First-principles data

Crystal & Symmetry & Method & Remark & Excess enthalpy over a mechanical mixture of P21/m PbSnSe₂ and P21/m PbSnTe₂ [meV atom⁻¹] \\
\hline
Pb₂Sn₂Te₃Se & Cm & vdW-DF-C09 & doubtful: it includes the strain energy of another functional's geometry & 45.66 \\
Pb₄Sn₄Te₅Se₃ & Cm & r²SCAN+rVV10 & doubtful: the cell and its end members may not have kept one structure & 34.34 \\